Simulation summary

r2SCAN+rVV10 predicts that Y-doped tetragonal (P42/nmc) ZrO₂ with Y on 6.25% of cation sites and compensating vacancies on 1.56% of O sites (+3% biaxial strain relative to the polar phase's (111) plane, lowest-energy orientation for this phase, one Zr₃₀Y₂O₆₃ SQS cell) (remark: not checked against measurements; the tetragonal cell is distorted, and is tetragonal only on average) has a shortest cell edge in the pseudocubic setting of 5.149 Å, a length of the middle pseudocubic axis of 5.156 Å and a pseudocubic long-axis length of 5.271 Å.
r²SCAN gives Cd-doped tetragonal (P42/nmc) Hf₀.₅Zr₀.₅O₂ with Cd on 6.25% of cation sites and compensating vacancies on 3.12% of O sites (zero stress, one Hf₁₅Zr₁₅Cd₂O₆₂ special quasirandom structure (SQS)) (remark: not checked against measurements; the tetragonal cell is distorted, and is tetragonal only on average) a shortest cell edge in the pseudocubic setting of 5.112 Å, a length of the middle pseudocubic axis of 5.113 Å and a pseudocubic long-axis length of 5.166 Å.